Compound; Case; Theory; Remark; Energy of adsorption of the unreacted species (exothermic taken as negative) [eV]; Reaction energy from separated reactants to separated products [eV]; Energy of the separated products relative to the separated reactants for the best site identified [eV]; E(adsorbed products before desorption) − E(separated reactants) [eV]; Energy of desorption of the volatile reaction product [eV]
β-Si3N4(0001) with 6.0 NH2 and 6.0 NH per nm²; reaction N-H* + LaCp3 → N-La(C5H5)2* + CpH (first ligand exchange), 1.50 nm² cell; r²SCAN+rVV10; not checked against measurements; -1.23; 0.69; 0.32; 0.17; 0.52